Task: estimate the ωB97X-D3(BJ) result for the gas-phase protolysis Ru(C2H5)Cp(CO)2 + HBr → RuCpBr(CO)2 + C2H6.
Answer: d(Ru-C) for the reacting bond of reactant 1 2.13 angstrom, Mayer bond order of the reacting Ru-C bond in the first reactant 0.91, Hirshfeld atomic charge on ruthenium in reactant 1 0.33 e, bond distance d(H–Br) (reactant 2, reacting bond) 1.42 angstrom and Mayer bond order of the reacting H-Br bond in the second reactant 0.99